[r²SCAN] orthorhombic TiMoZnAl (Pmmm): ρ(300 K) = 19 μΩ cm
[GGA-PBEsol] tetragonal Mg5InZn (P4/mmm): ρ(300 K) = 7 μΩ cm
[GGA-PBEsol] TaInS2 (P-6m2), -1.2% uniaxial strain along [0001]: ρ(300 K) = 44 μΩ cm
[r²SCAN] orthorhombic RuPt3 (Pmmm): ρ(300 K) = 15 μΩ cm
[r²SCAN] tetragonal ZrSnTe (P4/nmm) (remark: doubtful): ρ(300 K) = 33 μΩ cm
[GGA-PBEsol] tetragonal SrAgZnSi2 (I-4m2): ρ(300 K) = 14 μΩ cm
[r²SCAN] orthorhombic WMoRu3Ag3 (Amm2): ρ(300 K) = 66 μΩ cm
[GGA-PBEsol] rhombohedral Nb3Mo3CuAl (R3) (remark: doubtful): ρ(300 K) = 148 μΩ cm
[r²SCAN] cubic Sc6In2O (Fm-3m): ρ(300 K) = 64 μΩ cm
[r²SCAN] Zr2MoPd (P4/mmm), on the lattice of Ta2MoPd: ρ(300 K) = 20 μΩ cm
[GGA-PBEsol] tetragonal MgLaCuGa2 (I-4m2): ρ(300 K) = 21 μΩ cm
[GGA-PBEsol] RuCu3Al4 (Cmmm): ρ(300 K) = 17 μΩ cm